Calculated properties

Co2AgCu [I4/mmm], neutral cobalt-site vacancy, 36-atom cell, chemical potentials of the pure elements | r2SCAN+rVV10 | E_f 1.2 eV